According to r2SCAN meta-GGA, the (010) monoclinic SrLaMnSbO6 surface (space group Pc, #7) has a surface formation energy of 0.9 J m-2.